Simulation summary

Compound; Space group; Case; Theory; Remark; γ_surf [J m⁻²]
In2AlPAs2; I-4m2; (100) surface, 4.2 Å film; SCAN+rVV10; doubtful: it includes the strain energy of another functional's geometry; 0.66
tetragonal Zr2TiO6(100); P42/mnm; thickness t = 4.8 Å; LDA; doubtful: it includes the strain energy of another functional's geometry; 1.23
tetragonal Zr2NbBi(110); P4/mmm; thickness t = 12.9 Å; HSE06; doubtful: it includes the strain energy of another functional's geometry; 1.38
tetragonal ordered In0.5Ga0.5As(110); I-42d; thickness t = 10.4 Å; r²SCAN; -; 0.65